Within DFT (LDA), a 5-layer stack of WS2 in AbA CaC AcA BaB AbA stacking (sites lettered from the bottom, anions in capitals) (remark: not checked against measurements) is found to have a lattice constant (fixed at the lone layer's) of 3.131 Å, an electrostatic potential step (vacuum above minus below) of 158.6 mV and an out-of-plane 2D polarization (positive upward) of 1.404 pC/m. H$_2$S on the TiN(111) surface passivated by 1 ML of oxygen in the next nitrogen lattice sites, a third of it O-H groups and the rest bare O (coverage 1.08 per nm², intact) was studied in r2SCAN+rVV10 (remark: not checked against measurements; an idealized termination), where its adsorption energy (negative if bound) equals -0.50 eV. Within r2SCAN molecular dynamics, the recoil ejection of O from the surface of α-cristobalite SiO2(101) with 4.9 Si-H per nm² (kick along the outward normal to the O atom, which has 2 O-Si bonds to the surface and lies 1.34 Å below the highest atom, 1.63 nm² cell at 0 K, one trajectory after a recoil of 12.53 eV) is found to have a force pulling the O back (at 74.47 fs) of 0.17 eV/Å and a force pulling the O back (at 101.75 fs) of 0.07 eV/Å. Within ωB97M-V without VV10//ωB97X-D3(BJ), gaseous GeCl2 (name: germanium dichloride) is found to have a dipole moment of 2.19 D. $\mathrm{Fe_{i}}$ diffusion in diamond cubic Si (path: the lowest for long-range travel, charge 0) was studied in DFT-r2SCAN (remark: this method missed its lab check), where its migration volume (positive if pressure raises the barrier) equals 6.3 Å³, its slope of the migration barrier with tensile biaxial strain in the (001) plane (minimum over orientations) equals -49 meV/%, its slope of the migration barrier with tensile biaxial strain in the (001) plane (maximum over orientations) equals -47 meV/%, its slope of the migration barrier with tensile strain under uniaxial stress along [110] (minimum over orientations) equals -34 meV/% and its slope of the migration barrier with tensile strain under uniaxial stress along [110] (maximum over orientations) equals -12 meV/%. Pd on Hf's site in monoclinic HfO2 in P21/c (net spin 1 μB at charge +1 and 0 μB at charge 0) was studied in DFT-r2SCAN (remark: one charge would lose its carrier to a band), where its mass-weighted displacement ΔQ between the charge states (+1/0) equals 2.25 amu^½ Å and its largest displacement of an atom between the charge states (+1/0) equals 0.11 Å. Within BEEF-vdW on rescaled rev-vdW-DF2 geometries, Ga in place of one Nb atom 0.7 Å below the Si-terminated NbSi2(10-12) surface (remark: the same calculation in rev-vdW-DF2 missed its lab check on pure metals) is found to have a substitution energy (Ga taken from gaseous GaH3 minus 3/2 H2, Nb returned to solid Nb) of 0.12 eV and a segregation energy (from the like site 4.1 Å deep, negative if this site is favored) of -2.48 eV. An added O atom (bonded to 2 Hf at 2.02 to 2.10 Å and 1 Ti at 2.07 Å; 2.1 Å into the monoclinic HfO2(010) from the electrode's outer plane) at interstitial O (2.1 Å into the monoclinic HfO2(010) from the electrode's outer plane) in a stack of metal-insulator-metal stack of monoclinic (010) HfO$_2$ with (001) TiN electrodes was studied in LAK ΔSCF on r2SCAN geometries (remark: atoms' shifts narrowly missed their lab check; one small model of the interface; the stack has a lower, rebuilt form; includes a wider rearrangement of the stack; atoms move off their sites; the oxide's binding energies are probably too high), where its core-level O 1s binding energy (from the Fermi level, calibrated to one measured line) equals 530.61 eV. the reaction [TiO(H$_2$O)$_5$]²⁺ + C$_4$H$_6$O$_6$ ⇌ [TiO(C$_4$H$_6$O$_6$)(H$_2$O)$_4$]²⁺ + H$_2$O in aqueous solution (ligand, in any protonation state: L-tartrate) was studied in r2SCAN-D4/SMD//B3LYP-D4 with no outer waters (remark: not checked against measurements, and ωB97M-V/SMD's mean absolute error on binding constants is 8.1 log units), where its log10 of the equilibrium constant at 25 °C equals -2.5. Within TASK on r2SCAN+rVV10 geometries, 2H-MoTe$_2$ (space group P63/mmc) with Ta replacing 3.12% of the Mo atoms (4.1×10²⁰ cm⁻³) (bulk layered crystal, periodic array of neutral dopants, at the undoped r2SCAN+rVV10 lattice, no spin-orbit coupling) (remark: not checked against measurements; the mass is rough, as the band is strongly mixed) is found to have a band velocity relative to the undoped band's (corrected for the array's band folding, at the Fermi surface) of 1.01. Zr-substituted polar orthorhombic HfO$_2$ (25% of cation sites) with plane-by-plane dopant filling of adjacent cation planes normal to the Pca2_1 c axis (stress-free, Hf24Zr8O64 cell, uniform polarization reversal through the tetragonal structure) was studied in DFT (LDA) (remark: not checked against measurements), where its switching barrier equals 66.7 meV per formula unit, its energy of the reversed state relative to the start, with the dopants left in place equals 0.0 meV per formula unit and its spontaneous polarization (half the charge switched along c) equals 56.7 μC/cm². The reaction Zr(acac)3* + F* + Sn(acac)2(g) → Zr(acac)4* + SnF(acac)(g) at a top Zr atom (originally bonded to already come out onto the surface, 6.4 Å from its site, and has 6 F) on fluorinated m-ZrO$_2$($\bar{1}$11) with 18.0 F/nm² (in a rebuilt form of the surface, 1.33 nm² cell) was studied in ωB97M-V//r2SCAN+rVV10 (remark: not checked against measurements; a state may be metastable; crowded by its periodic images; includes a rearrangement of the surface; the surface has many rebuilt forms, and lower ones may exist; the surface is metastable, as it has a lower form), where its reaction energy of the ligand's uptake equals 0.46 eV. Within DFT-PBEsol, anatase-type TiO$_2$ containing 1 oxygen vacancy and 1 Ti-site Ba for every 8 formula units (lowest arrangement found, stress-free, space group P1, the ideal anatase cell's axes a ≤ b) (remark: not checked against measurements; the anatase cell is probably only metastable; the anatase cell is partly reconstructed; functionals give different space groups) is found to have a lattice constant a of 3.656 Å, a lattice constant b of 3.898 Å, a lattice constant c of 10.585 Å, a volume per formula unit of 37.40 Å³ and a largest deviation of a cell angle from 90° of 7.4 degrees. the cleavage of the Si–O bond by aqueous HF$_2$⁻ in the Si(OH)$_3$-OSi(OH)$_3$ cluster model of SiO$_2$ (1 further explicit water, etchant at 1 mol/L, associative path) was studied in ωB97M-V/C-PCM//B3LYP-D4 (remark: this method missed its lab check; with so few waters the separated reactants lie too high, so the etchant seems too reactive), where its Gibbs energy barrier at 25 °C (largest rise from the reactants or any minimum reached first) equals 38.4 kJ/mol and its log10 of the Eyring rate per bond in s⁻¹ (25 °C, 1 mol/L of etchant) equals 6.1. Within r2SCAN+rVV10//rev-vdW-DF2, NH_ads on ruthenium (0001) (remark: the same calculation in rev-vdW-DF2 missed its lab check) is found to have a formation energy (against NH3(g) and H2(g)) of -0.86 eV. Within a collision-limit estimate on CCSD(T)//PBE0-D3(BJ), the gas-phase reaction [InMe2(SMe)]2 → 2 InMe2(SMe) (remark: not checked against measurements) is found to have a log10 of an upper bound on the high-pressure rate constant in s⁻¹ (200 °C) of 2.7, a log10 of an upper bound on the high-pressure rate constant in s⁻¹ (300 °C) of 5.7 and a log10 of an upper bound on the high-pressure rate constant in s⁻¹ (400 °C) of 7.7. Within PBE0-D4//rev-vdW-DF2, solid CCl3F3Si (SMILES FC(F)(F)[Si](Cl)(Cl)Cl) (molecular crystal, space group C2/m, 2 formula units per primitive cell) (remark: the same calculation in rev-vdW-DF2 missed its lab check on differences between like compounds; melting and decomposition are ignored) is found to have a log10 of the vapor pressure in Pa (-125 °C) of -2.3, a log10 of the vapor pressure in Pa (-75 °C) of 1.9, a log10 of the vapor pressure in Pa (-25 °C) of 4.3, a log10 of the vapor pressure in Pa (25 °C) of 5.9 and a sublimation temperature at a vapor pressure of 1 Torr of 202 K. the gas-phase reaction Al(CH3CH(CH2)CH3)2(EtCp) → Al(CH3CH(CH2)CH3)(EtCp)(CH3) + CH3CHCH2 was studied in optB88-vdW//PBE0-D3(BJ) (remark: not checked against measurements), where its reaction enthalpy at 298 K equals 75.4 kJ/mol. Within ωB97M-V/SMD//B3LYP-D4 with no outer waters and a literature proton hydration energy, the aqueous half-reaction [Cu(NH3)3(H2O)2]²⁺ + e⁻ ⇌ [Cu(NH3)3]⁺ + 2 H2O (remark: this method missed its lab check; the method's mean absolute error on like measurements is 0.49 V) is found to have a standard reduction potential vs SHE of 0.54 V. Within r2SCAN + Boltzmann transport, L10 TiAl(111) with a flat, clean surface (111 Å² surface cell) (remark: this method missed its lab check on pure metals) is found to have a diffuseness 1 - p of electron scattering (share of drift momentum lost, 0 if specular) of 0.826, an added resistivity times thickness per surface of a thick film (averaged over current directions) of 15.07 μΩ cm nm, an added resistivity times thickness per surface of a thick film (current along [1-10]) of 12.38 μΩ cm nm, an added resistivity times thickness per surface of a thick film (current along [11-2]) of 17.75 μΩ cm nm, a diffuseness 1 - p of electron scattering (share of drift momentum lost, 0 if specular) (before relaxation) of 0.796 and an added resistivity times thickness per surface of a thick film (if it were fully diffuse) of 18.24 μΩ cm nm. Within HSE06+rVV10 on r2SCAN+rVV10 geometries, a single Ga atom on free-standing graphene with an O-doped divacancy (4 rim C atoms replaced by O) (remark: not checked against measurements) is found to have a barrier to pass through the sheet from where it lands of 1.81 eV. an Cu adatom on the (331) surface of fcc Cu (in a larger cell of 180 sites, ideal cut) was studied in DFT-r2SCAN (remark: this method missed its lab check), where its migration barrier (along [-110]) equals 0.34 eV and its migration barrier (across [-110]) equals 0.85 eV. Within ωB97M-V//PBE0-D3(BJ), the gas-phase reaction BMe3(SMe2) → BMe3 + Me2S (remark: this method missed its lab check) is found to have a bond dissociation enthalpy at 298 K of 30.3 kJ/mol, a Gibbs energy of reaction at 298 K and 1 bar of -24 kJ/mol, a Gibbs energy of reaction at 500 K and 1 bar of -58 kJ/mol and a Gibbs energy of reaction at 700 K and 1 bar of -91 kJ/mol. Within r2SCAN ΔSCF, C on Ge's site next to interstitial H in diamond-cubic Ge in Fd-3m (at the measured lattice, charge -1, atom: C with 1 H at 1.10 Å and 3 Ge at 2.05 Å, part of the defect) (remark: such values missed their lab check; one k-point can split like atoms by about 0.3 eV) is found to have a core-level C 1s binding-energy shift (relative to C on Ge's site at charge 0) of -0.73 eV, an initial-state part of the C 1s shift (relative to C on Ge's site at charge 0) of -1.02 eV and a final-state (screening) part of the C 1s shift (relative to C on Ge's site at charge 0) of 0.29 eV. the gas-phase reaction NHI2 → NI2 + H was studied in a collision-limit estimate on CCSD(T)//PBE0-D3(BJ) (remark: not checked against measurements), where its log10 of an upper bound on the high-pressure rate constant in s⁻¹ (200 °C) equals -23.1, its log10 of an upper bound on the high-pressure rate constant in s⁻¹ (300 °C) equals -16.2 and its log10 of an upper bound on the high-pressure rate constant in s⁻¹ (400 °C) equals -11.3. Within HSE06 on r2SCAN geometries, an O atom (bonded to 2 In, 1 Ga and 1 Zn at 1.98 to 2.34 Å) in a-InGaZnO$_4$ obtained at a quenching rate of 270 K ps⁻¹ (defect-free, quenched sample 6) (remark: such values missed their lab check; a learned potential made the glass) is found to have a quadrupole coupling C_Q of ¹⁷O of 1.47 MHz. an Cu atom inserted into amorphous SiOCN containing 11% H (charge 0, mean over cells' lowest sites) was studied in DD-PBE0 on r2SCAN geometries (remark: not checked against measurements; the glass is a bond-switching model), where its solution energy (against a free Cu atom) equals -1.00 eV. a pair of neutral Ar and V atoms in vacuum (lowest electronic state found, relative to the separate atoms) was studied in scalar-relativistic MP2 (remark: not checked against measurements), where its interaction energy (1.8 Å apart) equals 3.579 eV, its interaction energy (2 Å apart) equals 1.522 eV, its interaction energy (2.2 Å apart) equals 0.633 eV, its interaction energy (2.4 Å apart) equals 0.271 eV, its interaction energy (2.6 Å apart) equals 0.127 eV and its interaction energy (2.8 Å apart) equals 0.068 eV. the dissociation of SiH$_2$OC(CH$_3$)(CHC(CH$_3$)(O))* into SiHOC(CH$_3$)(CHC(CH$_3$)(O))* and H* on Si-terminated RhSi(011) (MnP structure, b < a < c setting) was studied in rev-vdW-DF2 (remark: this method missed its lab check), where its activation barrier from the adsorbed reactant equals 0.21 eV. Within DFT-PBEsol, SrNi2Ge2 in I4/mmm (r2SCAN structure) is found to have a ballistic conductance per area (across the (001) plane) of 0.554 ×10¹⁵ S/m², a ballistic conductance per area (across the (100) plane) of 0.781 ×10¹⁵ S/m², a ballistic conductance per area (across the (110) plane) of 0.749 ×10¹⁵ S/m², a ballistic conductance per area (across the (101) plane) of 0.787 ×10¹⁵ S/m² and a ballistic conductance per area (across the (111) plane) of 0.756 ×10¹⁵ S/m². the gas-phase reaction InCl2(NC4H8) → InCl2 + NC4H8 (NC4H8: pyrrolidino) was studied in ωB97M-V//PBE0-D3(BJ) (remark: not checked against measurements), where its bond dissociation enthalpy at 298 K equals 224.6 kJ/mol, its Gibbs energy of reaction at 298 K and 1 bar equals 172 kJ/mol, its Gibbs energy of reaction at 500 K and 1 bar equals 133 kJ/mol and its Gibbs energy of reaction at 700 K and 1 bar equals 93 kJ/mol. MoCl5 adsorbed on bare a-Al$_2$O$_3$ (1.11 nm² cell) was studied in transition-state theory on rev-vdW-DF2//r2SCAN+rVV10 (remark: this method missed its lab check on desorption; one patch of a glass that a learned potential made; the adsorbed molecule has a nearly broken bond), where its Arrhenius activation energy of molecular desorption (250 °C) equals 2.40 eV, its log10 of the rate constant of molecular desorption in s⁻¹ (150 °C) equals -10.6, its log10 of the rate constant of molecular desorption in s⁻¹ (250 °C) equals -5.1, its log10 of the rate constant of molecular desorption in s⁻¹ (350 °C) equals -1.4 and its log10 of the rate constant of molecular desorption in s⁻¹ (450 °C) equals 1.2.